Computed values

TlNiAlF6 (P312, trigonal) | r2SCAN+U shifted to the HSE06 gap | long-wavelength refractive index: 1.53 | electronic dielectric constant: 2.34 | n at 589 nm: 1.55 | long-wavelength Δn: 0.007 | optical birefringence at 589 nm: 0.009 | constringence: 49
Sr2Pt4ZnGe3 (P-4m2) | r2SCAN | minimum Pt–Ge interatomic distance: 2.50 angstrom | minimum Pt–Zn interatomic distance: 2.55 angstrom | minimum Sr–Zn interatomic distance: 3.33 angstrom
Cd2Sn2SbP3 (C2, monoclinic) | r2SCAN+rVV10 | elastic tensor component C44: 36.1 GPa | elastic tensor component C55: 24.6 GPa | elastic tensor component C66: 37.5 GPa | elastic tensor component C15: -10.9 GPa | elastic tensor component C25: 0.5 GPa | elastic tensor component C35: 8.5 GPa
Sr4Au5Zn2 (P2/m, monoclinic) | r2SCAN | interband imaginary permittivity ε″ at 0.5 eV: 65 | interband imaginary permittivity ε″ at 0.75 eV: 40 | interband imaginary permittivity ε″ at 1 eV: 29 | interband imaginary permittivity ε″ at 1.25 eV: 22 | interband imaginary permittivity ε″ at 1.5 eV: 15 | interband imaginary permittivity ε″ at 2 eV: 9.6
CaPd2Pt3 (P6/mmm, hexagonal) | r2SCAN | average interband ε₂ between 800 and 2500 nm: 43
Sr5Ga6O14 (P21/c, monoclinic) | r2SCAN | shear modulus of elasticity: 37.5 GPa | E-modulus: 99.6 GPa | Poisson's ratio ν: 0.33 | crystallographic density D_x: 4.93 g cm⁻³ | bulk modulus (K): 94.6 GPa | universal elastic anisotropy index: 1.1
MgFeTi4O10 (Amm2) | r2SCAN+U shifted to the HSE06 gap | n_a(589 nm): 2.29 | refractive index n_b at 589 nm: 2.31 | refractive index at 589 nm for light polarized along c: 2.42
NaLiTeCl6 (P-31c, trigonal) | r2SCAN+rVV10 shifted to the HSE06 gap | long-wavelength refractive index: 2.05 | electronic dielectric constant: 4.20 | n at 589 nm: 2.16 | long-wavelength Δn: 0.032 | optical birefringence at 589 nm: 0.037 | constringence: 12
Tl2(IO3)3 (P-1, triclinic) | r2SCAN | elastic tensor component C24: 2.1 GPa | elastic tensor component C25: -2.5 GPa | elastic tensor component C26: 1.9 GPa | elastic tensor component C34: 1.4 GPa | elastic tensor component C35: 2.1 GPa | elastic tensor component C36: 6.1 GPa
Tl2MnHf2S6 (C2/m) | r2SCAN | average partial charge on thallium by Bader partitioning: 0.67 e | average partial charge on manganese by Bader partitioning: 1.29 e | average partial charge on hafnium by Bader partitioning: 2.26 e | average partial charge on sulfur by Bader partitioning: -1.19 e
SrPt2Sn2 (P4/nmm, tetragonal) | r2SCAN | N(E_F) with SOC: 0.43 per eV per atom
Y4Pd3Sn (Pmm2, orthorhombic) | r2SCAN | g(E_F): 0.75 per eV per atom
Ta5GaB2 (I4/mcm, tetragonal) | r2SCAN | resistivity × MFP, worst axis: 20.4 ×10⁻¹⁶ Ω m²
Sr3MgRu2O9 (P21/c, monoclinic) | r2SCAN shifted to the HSE06 gap | refractive index n_b at 589 nm: 2.64 | RI (λ = 589 nm, ⊥ ab plane): 2.64 | n_a(589 nm): 2.72
CuScOSe (P4/nmm, tetragonal) | r2SCAN | distance to the convex hull: 61 meV per atom | energy of cohesion: 5.34 eV atom⁻¹ | crystallographic density D_x: 5.73 g cm⁻³
Y5FeAu2 (Pbam, orthorhombic) | r2SCAN | minimum Y–Fe interatomic distance: 2.60 angstrom | minimum Y–Au interatomic distance: 2.92 angstrom
AgMoO2(PO4) (P21/c, monoclinic) | r2SCAN shifted to the HSE06 gap | long-wavelength refractive index: 2.08 | electronic dielectric constant: 4.31 | n at 589 nm: 2.16 | long-wavelength Δn: 0.186 | optical birefringence at 589 nm: 0.219 | constringence: 16
TaFeIrPt (Pmmm, orthorhombic) | r2SCAN | interband imaginary permittivity ε″ at 3 eV: 25 | interband imaginary permittivity ε″ at 5 eV: 10
Fr2P2S6 (Immm, orthorhombic) | r2SCAN+rVV10 | E(VB) − E(VB−1): 0.10 eV
VCr2Ru (F-43m, cubic) | r2SCAN | average partial charge on vanadium by Bader partitioning: 0.87 e | average partial charge on chromium by Bader partitioning: 0.31 e | average partial charge on ruthenium by Bader partitioning: -1.50 e
Lu2W3O12 (C2/c) | r2SCAN | elastic tensor component C44: 39.8 GPa | elastic tensor component C55: 35.5 GPa | elastic tensor component C66: 42.8 GPa | elastic tensor component C15: 4.3 GPa | elastic tensor component C25: 6.4 GPa | elastic tensor component C35: -16.4 GPa
α-BIBO (C2, monoclinic) | r2SCAN | m_h at 3° to [100]: 1.4 m₀ | b-axis hole effective mass: 2.0 m₀ | m* of holes at 3° from the normal to (001): 22 m₀
CuZnGa (F-43m) | r2SCAN | Drude plasma energy ħΩ_p: 9.55 eV | Fermi velocity v_F (rms): 13.2 ×10⁵ m/s | figure of merit ρ_0λ: 7.23 ×10⁻¹⁶ Ω m²
LaY2Mg (Immm, orthorhombic) | r2SCAN | enthalpy of formation: -0.01 eV atom⁻¹